At the HSE06 on r²SCAN geometries level, a metal with a share of the trapped electrons at interstitial H (charge -1; with two electrons trapped on metals) in amorphous phase of InGaZnO4 (3 K/ps quench) (remark: such values missed their lab check, which had only other elements; a learned potential made the glass; some sites may ionize in a larger cell; some sites aren't minima in HSE06; most sites include a lasting rearrangement of the glass; most sites are probably less stable than at charge +1) shows a size of the quadrupole coupling C_Q of ¹¹⁵In (mean over the 6 sites where it's bonded to 5 O) of 245 MHz.